Q: What does LAK on r²SCAN geometries give for zinc-blende SiC (3C, F-43m) with 3.12% V substitution on the Si sublattice (1.5×10²¹ dopants/cm³) (ordered neutral dopants, r2SCAN lattice parameters of the pristine host, site symmetry -42m, spin-orbit coupling neglected) (remark: not checked against measurements; another form is close in energy, and other methods may prefer it)?
A: The average majority-spin V d-level energy in the conduction band above the valence-band edge is 3.28 eV, the bottom of the majority-spin V d level in the conduction band, above the valence band edge is 2.59 eV, the top of the V d level in the majority-spin channel of the conduction band above the valence band maximum is 4.39 eV, the occupancy of the V d level in the conduction band, majority spin is 0.0 % and the V-projected weight of the spin-majority V d states in the conduction band is 49 %.

Task: estimate the LAK on r²SCAN geometries result for V-substituted 4H-SiC (P63mc, 2.78% of C atoms replaced, dopant density 1.3×10²¹ cm⁻³) (ordered neutral dopants, h site next to 4 Si, undoped-host r2SCAN lattice, site symmetry Cs, no SOC) (remark: not checked against measurements; another form is close in energy, and other methods may prefer it).
Answer: average majority-spin V d-level energy in the conduction band above the valence-band edge 3.82 eV, bottom of the majority-spin V d level in the conduction band, above the valence band edge 3.35 eV, top of the V d level in the majority-spin channel of the conduction band above the valence band maximum 4.54 eV, occupancy of the V d level in the conduction band, majority spin 0.0 % and V-projected weight of the spin-majority V d states in the conduction band 46 %